non-crystalline In–Ga–Zn oxide with [In]:[Ga]:[Zn] = 1:3:6, Zn atom (with a share of the trapped electrons; neighbours O at 1.93, 2.02 and 2.12 Å; nearest metal Zn at 2.51 Å; 2.54 Å from the defect) at interstitial H (charge -1; as a hydroxyl; nearest metals Zn at 2.5 Å, Ga at 2.5 Å, Zn at 2.5 Å, Ga at 2.7 Å and Zn at 3.0 Å); r2SCAN (remark: a learned potential made the glass; metals trap two of the electrons, and in HSE06 such forms are almost never as stable as charge +1; includes a lasting rearrangement of the glass); gain of s electrons in the atom's sphere (relative to the same atom without the defect) 0.09